First-principles data

- GaAlSiO (P3m1): PBE average DOS within approximately ±0.4 eV of the Fermi level 0.369 states/eV per atom
- Hf2PtGa (Pmmm): r²SCAN cell volume per atom 18 Å³ per atom
- Ti5Nb (Cm): PBE unit-cell parameter a 10.74 Å, lattice parameter b 2.844 Å, c-axis lattice parameter 7.068 Å, ρ 5.241 g/cm^3, mean nearest-neighbor separation 2.764 Å, conventional unit cell angle β 102.8 degrees
- InS, sheet: HSE06 ionization energy 7.0 eV
- ordered Ta0.5Nb0.5As0.5P0.5 (Cm), SL with (m, n) = (1, 1): PBE ρ 9.389 g/cm^3, mean nearest-neighbor separation 2.557 Å, unit-cell parameter a 12.07 Å, lattice parameter b 3.388 Å, c-axis lattice parameter 6.848 Å, conventional unit cell angle β 106.4 degrees
- CoNi3Al4Si4 (P2_1/m), SL with (m, n) = (4, 4): LDA cell volume per atom 13 Å³ per atom
- LaYSc2O6 (P-3m1), SL with (m, n) = (1, 1): MACE-MPA-0 (machine-learned potential) ΔE_f -3.6 eV atom⁻¹
- MoTe2, sheet, two layers, turned 180°, Te over Mo: rev-vdW-DF2 (remark: doubtful: two programs disagree under rev-vdW-DF2) bilayer binding energy 0.336 J/m²
- Pd2AsPBr2 (P21): PBE unit-cell parameter a 5.867 Å, lattice parameter b 6.870 Å, c-axis lattice parameter 6.820 Å, ρ 5.782 g/cm^3, mean nearest-neighbor separation 2.366 Å, conventional unit cell angle β 90.42 degrees
- LuTlPI, nanosheet, 180°-twisted bilayer, Tl-on-I stacking: vdW-DF-cx (remark: doubtful) E_vac − E_CBM 4.0 eV
- L21 VFe2Al: LDA computed band gap E_g 0.0 eV
- ordered In0.5Al0.5Sb0.25As0.25P0.5 (Pmm2), SL with (m, n) = (1, 1): LDA incompressibility 68 GPa
- CsAuO (Cmcm): HSE06@PBE computed band gap E_g 2.5 eV
- SrMnO3 (P6_3/mmc): PBE ΔE_f -2.2 eV atom⁻¹
- WGaB (Cmcm): r²SCAN cell volume per atom 12 Å³ per atom
- ordered Mo0.25W0.75 (R-3m): revTPSS average DOS within approximately ±0.4 eV of the Fermi level 0.499 states/eV per atom
- ordered In0.75Ga0.25Te0.5Se0.25S0.25 (P3m1), SL with (m, n) = (2, 2): r²SCAN+D3(BJ) ρ 5.301 g/cm^3, mean nearest-neighbor separation 2.657 Å, unit-cell parameter a 4.066 Å, c-axis lattice parameter 34.15 Å, avg. distance from Se to its 3 NNs 2.612 Å, avg. distance from S to its 3 NNs 2.535 Å
- CuAu-ordered Al0.5Ga0.5N, SL with (m, n) = (1, 1): MACE-MPA-0 (machine-learned potential) cell volume per atom 11 Å³ per atom
- ordered Al0.5Ga0.5P0.75As0.25 (Pm), SL with (m, n) = (2, 2): PBE avg. distance from Ga to its 4 NNs 2.412 Å, avg. distance from Al to its 4 NNs 2.406 Å
- PtSeTe, sheet, two layers, parallel, Te over Te: LDA (VWN) computed band gap E_g 0.0 eV
- In4N2SbAs (Pmm2), 2 + 2 superlattice: PBEsol avg. distance from As to its 4 NNs 2.588 Å
- PdPtGeSi (Pm), SL with (m, n) = (1, 1): PBE cell volume per atom 16 Å³ per atom
- CsCl-type CsI (Pm-3m): AM05 ΔE_f -1.6 eV atom⁻¹ [experiment: formation enthalpy = -83.9 kcal/mol (298 K)]
- Ta3Ti3BSi2 (P-62m), 1 + 1 superlattice: PBE ρ 9.118 g/cm^3, mean nearest-neighbor separation 2.543 Å, unit-cell parameter a 6.854 Å, c-axis lattice parameter 3.372 Å, avg. distance from Ti to its 2 NNs 2.695 Å, avg. distance from Ta to its 2 NNs 2.379 Å
- WSTe, nanosheet, parallel bilayer, S-on-W stacking: r²SCAN (remark: doubtful) E_vac − E_CBM 3.0 eV
- PbSnSSe (R3m): PET-OMat-S (machine-learned potential) incompressibility 38 GPa
- Sc2In2AlGaN6 (Cm), SL with (m, n) = (1, 1): PET-OMat-S (machine-learned potential) incompressibility 142 GPa
- GaTe, nanosheet, parallel bilayer, Te-on-Te stacking: LDA ionization energy 5.3 eV
- ScSbSeTe2, nanosheet, parallel bilayer, Te-on-Te stacking: vdW-DF2 (remark: doubtful: the smearing may have much effect on the result) E_vac − E_CBM 5.6 eV
- CrFeCN (P-6m2), SL with (m, n) = (3, 3): BLYP (remark: doubtful: it includes the strain energy of another functional's geometry) ΔE_f -0.1 eV atom⁻¹
- ordered Sn0.25Si0.5Ge0.25O2 (P-4m2), SL with (m, n) = (2, 2): PBEsol conduction-band effective mass 0.65 m_0
- CoCuP4 (P-1): PBE ρ 4.651 g/cm^3, mean nearest-neighbor separation 2.219 Å, unit-cell parameter a 3.375 Å, lattice parameter b 4.854 Å, c-axis lattice parameter 5.667 Å, avg. distance from P to its 4 NNs 2.259 Å